Simulation summary

Compound & Symmetry & Case & Method & Remark & Result \\
\hline
Al15AuCu4La5(101) & I4mm & outermost layer La, subsurface Al, Al, Cu, Al, La, Al, Al, Cu, Al, La, Al, Al, Cu, Al, La, Al, Al and Cu & r2SCAN & - & electron work function 3.53 eV \\
Al4C2SeS & I-4 & substitutional F impurity at the Se site (F_Se), at the allowed chemical potentials that minimize its formation energy & r²SCAN with HSE06 band edges & - & formation energy at the VBM for charge state +1 -0.07 eV; formation energy at the VBM for charge state 0 2.17 eV; formation energy at the VBM for charge state -1 5.02 eV \\
magnesium oxide & - & substitutional N impurity at the O site complexed with a substitutional Al impurity at the Mg site (N_O–Al_Mg) & r2SCAN & Al_Mg–N_O(+4) may not be converged & ε(+2/+4) − Ev -0.96 eV \\
RuP3 & P-1 & N on P's site, site 2i at 0.16 0.78 0.34 & r²SCAN with HSE06 band edges & - & number of unpaired electrons in the 0 charge state 0.00; number of unpaired electrons in the -1 charge state 1 \\